GGA-PBEsol run on In5AlP5Sb (P3m1, no. 156), substitutional silicon on the phosphorus site (site 2 of 5), site fraction 1/15 (remark: doubtful: the moment doesn't fit the electron count, so bands are partly filled on this k-mesh) finished: net spin moment of the cell = 0.526 μB, largest spin moment on one atom = 0.045 μB
GGA-PBEsol run on Mg-Ag compound Mg4Ag3 (I4/mmm, no. 139) finished: bulk modulus = 63 GPa